First-principles data

Q: What does DFT-r2SCAN give for P1 Pd3 Sr1 (space group P4mm)?
A: The total magnetic moment per atom is 0.00 μ_B/atom.

Task: estimate the r2SCAN+D4 result for Ac2 Ge1 Te7 (space group Cmm2).
Answer: total magnetic moment per atom 0.00 μ_B/atom

Q: What does r2SCAN+rVV10 give for Ba3AsBr3 (space group Pm-3m)?
A: The total magnetic moment per atom is 0.00 μ_B/atom.

Task: estimate the r2SCAN+rVV10 result for Ag1 La1 Sb2 (space group P4/nmm).
Answer: total magnetic moment per atom 0.00 μ_B/atom

Task: estimate the DFT-r2SCAN result for Al2 Cl6 Mg1 (space group R-3).
Answer: total magnetic moment per atom 0.00 μ_B/atom

Q: What does DFT-PBE give for Ac2 I1 Ni2 (space group R-3m)?
A: The total magnetic moment per atom is 0.00 μ_B/atom.

Q: What does r2SCAN+rVV10 give for BaNbN2 (space group P4/nmm)?
A: The total magnetic moment per atom is 0.00 μ_B/atom.

Task: estimate the DFT-r2SCAN result for Cu2 La1 O6 Sr1 (space group Fm-3m).
Answer: total magnetic moment per atom 0.00 μ_B/atom